When Ca5Sb3F in P63/mcm, no. 193 is calculated with DFT (r2SCAN), the energy relative to competing phases is 8 meV atom⁻¹.